Simulation summary

crystal, case, method, remark, result
"aqueous cleavage of the Ge-Ge bond of Ge(OH)-Ge at a corner of a ten-atom cage cut from germanium and capped with H, as on a (111) face (a cluster model of germanium) by water", "in neat water with 3 additional explicit waters, associative route", ωB97M-V/SMD//B3LYP-D4, this method missed its lab check, "ΔE_elec of the reactant complex vs. separated reactants -39.5 kJ/mol; electronic energy of the first transition state (Ge–O bond formation with 2 hydrogen transfers) with respect to the isolated reactants 93.2 kJ/mol; electronic energy of formation of the first intermediate (adduct) from the isolated reactants 89.6 kJ/mol; E_elec rel. to isolated reactants (2nd intermediate, bond broken, new group on centre) 92.8 kJ/mol; third-step (H transfer) transition-state electronic energy relative to the reactants at infinite separation 95.5 kJ/mol; third-intermediate electronic energy relative to separated reactants, after bond scission with a new group on the centre 92.0 kJ/mol"
hydrolytic cleavage of the silicon–oxygen bond of the SiO₂ model compound SiF₃-OSi(OH)F₂ facilitated by aqueous H₃PO₄, "with 3 extra explicit water molecules and 1 M etchant, via an associative route", ωB97M-V/SMD//B3LYP-D4, this method missed its lab check, ΔE_elec of the reactant complex vs. separated reactants -55.3 kJ/mol; electronic energy of formation of the first intermediate (adduct) from the isolated reactants -65.1 kJ/mol; electronic energy of TS2 (H transfer) relative to the separated reactants -59.2 kJ/mol; ΔE_elec of INT2 (adduct) vs. separated reactants -70.7 kJ/mol; third-step (H transfer) transition-state electronic energy relative to the reactants at infinite separation -29.4 kJ/mol; electronic energy ΔE of the third reaction intermediate (adduct) measured from the separated reactants -31.1 kJ/mol